r²SCAN run on manganese nickel silicide (Mn2Ni5Si) (Pbam) finished: G-modulus = 84.8 GPa, E = 221 GPa, lateral contraction ratio ν = 0.31, calculated density = 7.93 g/cm3, hydrostatic bulk modulus = 190 GPa, elastic anisotropy (universal index) = 1.0
r²SCAN run on Ca2In9Sn intermetallic (P4/mmm) finished: Re(ε) at 633 nm = -32, imaginary part of the dielectric function at 633 nm = 17
HSE06 run on lead cerium silver bromide (PbCeAg2Br8) (P-1) finished: calculated band-gap energy = 1.39 eV
r²SCAN run on Zr2MoAl3 intermetallic (R-3m) finished: Zr 4d PDOS at EF (states/eV/Zr atom) = 1.20, Mo 4d PDOS at EF (states/eV/Mo atom) = 0.84, Al 3p PDOS at EF (states/eV/Al atom) = 0.19
r²SCAN run on La3Ni3In8 intermetallic (C2/m) finished: shortest Ni–In bond length = 2.55 angstrom, shortest La–In bond length = 3.23 angstrom
r²SCAN run on Sr3Ga5 intermetallic (Cmcm) finished: cell volume per atom = 25.2 Å³ per atom
r²SCAN run on lanthanum rhodium silicide (LaRh6Si4) (P-6m2) finished: unscreened Drude plasma frequency ħω_p = 3.42 eV, minimum Drude plasma frequency over polarization directions = 3.22 eV, lowest volume plasmon energy Ep = 17.75 eV, solar energy absorption of an opaque layer = 46 %, T_vis of a 10 nm film = 21 %, hyperbolic spectral bandwidth Δ(ħω) = 0.00 eV
r²SCAN run on barium magnesium iridium germanide (Ba2MgIr4Ge4) (Cmcm), Mössbauer signal from 193Ir nuclei finished: average isomer shift relative to Ir metal = -0.25 mm/s